{"formula": "BeZn3S4", "sg": "P-4m2", "xc": "TASK", "hole mass (harmonic mean over directions) [m_e]": 0.484}
{"formula": "ordered Hg0.25Cd0.75S0.5Te0.5", "sg": "P3m1", "xc": "Stillinger-Weber (force field)", "volume [Å³/atom]": 29.1}